Calculated properties

crystal & case & theory & remark & initial-state O 1s binding-energy shift (relative to its element's mean in the defect-free film) [eV] & initial-state O 1s binding-energy shift (relative to the same atom without the defect) [eV] \\
\hline
melt-quenched amorphous InGaZnO₄ (quench rate 3 K/ps) & O atom (bonded to 1 In and 2 Ga; 2.68 Å from the defect) at an O vacancy holding one H (charge +1; as H on metal; the missing O was bonded to 1 In, 1 Ga and 2 Zn; nearest metals Zn at 1.7 Å, Zn at 1.8 Å, Ga at 2.1 Å, In at 3.0 Å and Zn at 3.2 Å) & r²SCAN & not checked against measurements; a learned potential made the glass; includes a lasting rearrangement of the glass; without the cell's charged background, about 0.2 eV higher per unit of positive charge; with the core hole its sign may differ & 0.17 & -0.09 \\
amorphous In-Ga-Zn-O (In:Ga:Zn = 1:3:6) & O atom (bonded to 3 Zn; 3.92 Å from the defect) at interstitial H (charge +1; as a hydroxyl; nearest metals Ga at 2.4 Å, Zn at 2.6 Å, Zn at 2.7 Å, Zn at 2.8 Å and Ga at 3.2 Å) & r²SCAN & not checked against measurements; a learned potential made the glass; without the cell's charged background, about 0.2 eV higher per unit of positive charge; with the core hole its sign may differ & -0.23 & 0.26 \\
amorphous InZnO_x (In/Zn = 1/3) & O atom (of a hydroxyl; neighbours Zn at 1.97 Å (which has 4 O), Zn at 1.99 Å (5 O), Zn at 2.02 Å (3 O); H at 1.014 Å; 1.01 Å from the defect) at interstitial H (charge -1; as a hydroxyl; nearest metals Zn at 2.2 Å, Zn at 2.3 Å, Zn at 2.4 Å, Zn at 2.6 Å and In at 2.8 Å) & r²SCAN & not checked against measurements; a learned potential made the glass; it may ionize in a larger cell; metals trap two of the electrons, and in HSE06 such forms are almost never as stable as charge +1; without the cell's charged background, about 0.2 eV higher per unit of positive charge; with the core hole its sign may differ & 0.21 & 0.20 \\
amorphous InZnO_x (In/Zn = 1/2) & O atom (bonded to 1 In and 3 Zn; 2.86 Å from the defect) at an O vacancy (charge 0; the missing O was bonded to 2 In and 2 Zn; nearest metals In at 2.0 Å, Zn at 2.0 Å, Zn at 2.1 Å, In at 2.4 Å and Zn at 3.4 Å) & r²SCAN & not checked against measurements; a learned potential made the glass; it may ionize in a larger cell; with the core hole its sign may differ & -0.20 & 0.15 \\
amorphous In-Ga-Zn oxide (In:Ga:Zn = 10:1:1) & O atom (bonded to 3 In and 1 Ga; 3.68 Å from the defect) at an O vacancy (charge +2; the missing O was bonded to 2 In and 1 Ga; nearest metals In at 2.0 Å, In at 2.2 Å, Ga at 2.3 Å, In at 3.6 Å and Zn at 3.8 Å) & r²SCAN & not checked against measurements; a learned potential made the glass; includes a lasting rearrangement of the glass; without the cell's charged background, about 0.2 eV higher per unit of positive charge; with the core hole its sign may differ & 0.22 & 0.07 \\
amorphous In-Ga-Zn-O (In:Ga:Zn = 1:1:2) & O atom (bonded to 2 Ga; to 1 In and 2 Ga without the defect; 3.54 Å from the defect) at an O vacancy (charge 0; the missing O was bonded to 2 In and 2 Zn; nearest metals Zn at 1.7 Å, In at 2.2 Å, In at 2.6 Å, Zn at 3.0 Å and Ga at 3.1 Å) & r²SCAN & not checked against measurements; a learned potential made the glass; with the core hole its sign may differ & -0.33 & -0.26 \\
glassy Ga₂O₃ & O atom (bonded to 3 Ga; 2.42 Å from the defect) at an O vacancy (charge 0; the missing O was bonded to 3 Ga; nearest metals Ga at 1.4 Å, Ga at 1.6 Å, Ga at 2.1 Å, Ga at 3.0 Å and Ga at 3.4 Å) & r²SCAN & not checked against measurements; a learned potential made the glass; with the core hole its sign may differ & 0.17 & 0.35 \\
amorphous In-Ga-Zn-O (In:Ga:Zn = 2:1:3) & O atom (bonded to 1 In, 1 Ga and 1 Zn; 3.88 Å from the defect) at interstitial H (charge +1; as a hydroxyl; nearest metals Zn at 2.3 Å, Zn at 2.3 Å, Zn at 2.7 Å, Zn at 2.7 Å and Ga at 2.8 Å) & r²SCAN & not checked against measurements; a learned potential made the glass; without the cell's charged background, about 0.2 eV higher per unit of positive charge; with the core hole its sign may differ & -0.53 & -0.30 \\
amorphous Ga-Zn oxide (Ga:Zn = 1:1) & O atom (bonded to 1 Ga and 3 Zn; 2.98 Å from the defect) at interstitial H (charge -1; as H on metal; nearest metals Zn at 1.6 Å, Ga at 2.6 Å, Zn at 2.6 Å, Zn at 3.0 Å and Ga at 3.1 Å) & r²SCAN & not checked against measurements; a learned potential made the glass; usually not the lowest form at this charge; without the cell's charged background, about 0.2 eV higher per unit of positive charge; with the core hole its sign may differ & 0.19 & -0.17 \\
amorphous Ga-Zn oxide (Ga:Zn = 1:5) & O atom (bonded to 3 Zn; 2.53 Å from the defect) at interstitial H (charge -1; as H on metal; nearest metals Zn at 1.6 Å, Zn at 1.7 Å, Zn at 3.2 Å, Zn at 3.2 Å and Zn at 3.2 Å) & r²SCAN & not checked against measurements; a learned potential made the glass; usually not the lowest form at this charge; without the cell's charged background, about 0.2 eV higher per unit of positive charge; with the core hole its sign may differ & -1.13 & -0.41 \\
amorphous In-Ga-Zn-O (In:Ga:Zn = 2:1:2) & O atom (bonded to 1 In and 3 Zn; 3.00 Å from the defect) at interstitial H (charge -1; as H on metal; nearest metals In at 1.8 Å, Zn at 1.8 Å, In at 3.0 Å, Zn at 3.1 Å and Zn at 3.2 Å) & r²SCAN & not checked against measurements; a learned potential made the glass; usually not the lowest form at this charge; without the cell's charged background, about 0.2 eV higher per unit of positive charge; with the core hole its sign may differ & -0.41 & -0.21 \\
amorphous GaZnO_x (Ga/Zn = 5/1) & O atom (bonded to 3 Ga; 2.92 Å from the defect) at an O vacancy holding one H (charge +1; as H on metal; the missing O was bonded to 3 Ga; nearest metals Ga at 1.8 Å, Ga at 2.2 Å, Ga at 2.4 Å, Ga at 3.3 Å and Ga at 3.5 Å) & r²SCAN & not checked against measurements; a learned potential made the glass; without the cell's charged background, about 0.2 eV higher per unit of positive charge; with the core hole its sign may differ & 0.54 & -0.07 \\
amorphous In-Ga-Zn-O (In:Ga:Zn = 2:2:1) & O atom (bonded to 2 In, 1 Ga and 1 Zn; 3.94 Å from the defect) at interstitial H (charge +1; as a hydroxyl; nearest metals Ga at 2.3 Å, Ga at 2.5 Å, Ga at 2.6 Å, In at 2.7 Å and In at 3.5 Å) & r²SCAN & not checked against measurements; a learned potential made the glass; includes a lasting rearrangement of the glass; without the cell's charged background, about 0.2 eV higher per unit of positive charge; with the core hole its sign may differ & 0.67 & 0.05 \\
amorphous InZnO_x (In/Zn = 1/1) & O atom (bonded to 4 In; 3.49 Å from the defect) at interstitial H (charge +1; as a hydroxyl; nearest metals Zn at 2.3 Å, Zn at 2.5 Å, In at 2.7 Å, Zn at 2.7 Å and In at 2.9 Å) & r²SCAN & not checked against measurements; a learned potential made the glass; includes a lasting rearrangement of the glass; without the cell's charged background, about 0.2 eV higher per unit of positive charge; with the core hole its sign may differ & 0.17 & 0.02 \\
amorphous In-Ga-Zn-O (In:Ga:Zn = 3:1:2) & O atom (bonded to 4 In; 2.35 Å from the defect) at interstitial H (charge -1; as H on metal; nearest metals In at 1.8 Å, In at 2.0 Å, In at 2.8 Å, In at 3.0 Å and In at 3.4 Å) & r²SCAN & not checked against measurements; a learned potential made the glass; usually not the lowest form at this charge; includes a lasting rearrangement of the glass; without the cell's charged background, about 0.2 eV higher per unit of positive charge; with the core hole its sign may differ & 0.02 & -0.35 \\
amorphous In-Ga-Zn-O (In:Ga:Zn = 2:1:1) & O atom (bonded to 2 In and 1 Ga; 3.18 Å from the defect) at an O vacancy (charge +2; the missing O was bonded to 1 In, 1 Ga and 1 Zn; nearest metals Ga at 2.1 Å, Zn at 2.1 Å, In at 2.3 Å, In at 3.7 Å and In at 3.8 Å) & r²SCAN & not checked against measurements; a learned potential made the glass; without the cell's charged background, about 0.2 eV higher per unit of positive charge; with the core hole its sign may differ & 0.18 & 0.41 \\